crystal; theory; remark; segregation energy from the same defect in bulk NiAl (negative if bound) [eV]
diffusion of the pair of substitutional Cu and a vacancy on Ni sites along the Σ5 (310)[001] symmetric tilt grain boundary in CsCl-type NiAl; DFT-r2SCAN; not checked against measurements; -0.42